formula; case; method; remark; mean Bader charge of H₂O ligands bound to 1 cation on the face at the negative end of the polarization [e]
freestanding Hf₀.₅Zr₀.₅O₂ membrane with (101) faces and 8 cation layers, derived from the polar oIII polymorph (Pca2_1); polar along c, Hf and Zr ordered in alternate layers, positive face with 3 adsorbed H₂O minus 1 H⁺, negative face with 3 adsorbed H₂O plus 1 H⁺, all per 37 Å²; r2SCAN+rVV10; not checked against measurements; 0.00